Simulation summary

Calculations on InGa2N2Sb (Imm2) with GGA-PBEsol yield a longest Ga–X distance (X = first-shell neighbor) of 1.925 Å.
With GGA-PBEsol, we obtain for Ga4Al2P5As (Pmm2) (at 3 GPa) a longest Ga–X distance (X = first-shell neighbor) of 2.397 Å and a ΔV/V of -3.301 %.